DFT results

Cu2B2SSe3 (P1) / HSEsol / theoretical band gap Eg 2.33 eV
La2STeH2 (P-3m1, #164), uniaxially strained by +1% along [1-100] / HSE06 hybrid DFT / theoretical band gap Eg 2.50 eV